At the r2SCAN ΔSCF on r2SCAN+rVV10 geometries level, a C atom (in a molecule with no bond to the surface; bonded to N and 3 C; one of 2 alike) of intact adsorbed SiH2(NHtBu)2 on α-cristobalite SiO2(101) with 4.9 single silanols per nm² (coverage 0.61 per nm²) (remark: not checked against measurements) shows a core-level C 1s binding-energy shift (relative to C bonded to N and 3 C in gaseous SiH2(NHtBu)2) of 0.35 eV, an initial-state part of the C 1s shift (relative to C bonded to N and 3 C in gaseous SiH2(NHtBu)2) of 0.97 eV and a final-state (screening) part of the C 1s shift (relative to C bonded to N and 3 C in gaseous SiH2(NHtBu)2) of -0.62 eV.